Computed values

Boltzmann transport with scattering in proportion to the density of states (r2SCAN's bands fitted to HSE06's, with spin-orbit coupling) predicts that delafossite CuRhO2 (space group R-3m, #166) has a Seebeck coefficient at 600 K and an electron concentration of 10²¹ cm⁻³ with a scattering rate proportional to the density of states of -75 μV/K and a Seebeck coefficient at 600 K and a hole concentration of 10²¹ cm⁻³ with a scattering rate proportional to the density of states of 205 μV/K. Boltzmann transport with scattering in proportion to the density of states (r2SCAN's bands fitted to HSE06's, with spin-orbit coupling) predicts that BaSr2PbTe4 (space group Pmmm) (temperature: 600, bands: hse06, doping: 21) has a Seebeck coefficient at 600 K and an electron concentration of 10²¹ cm⁻³ with a scattering rate proportional to the density of states of -46 μV/K and a Seebeck coefficient at 600 K and a hole concentration of 10²¹ cm⁻³ with a scattering rate proportional to the density of states of 95 μV/K. Boltzmann transport with scattering in proportion to the density of states (r2SCAN's bands fitted to HSE06's, with spin-orbit coupling) predicts that NiSiO4 (space group P-3m1, #164) (temperature: 600, bands: hse06, doping: 21) has a Seebeck coefficient at 600 K and an electron concentration of 10²¹ cm⁻³ with a scattering rate proportional to the density of states of -150 μV/K and a Seebeck coefficient at 600 K and a hole concentration of 10²¹ cm⁻³ with a scattering rate proportional to the density of states of 92 μV/K. Boltzmann transport with scattering in proportion to the density of states (r2SCAN's bands fitted to HSE06's, with spin-orbit coupling) gives As4S4 (space group C2/c) (temperature: 600, bands: hse06, doping: 21) a Seebeck coefficient at 600 K and an electron concentration of 10²¹ cm⁻³ with a scattering rate proportional to the density of states of -124 μV/K and a Seebeck coefficient at 600 K and a hole concentration of 10²¹ cm⁻³ with a scattering rate proportional to the density of states of 54 μV/K.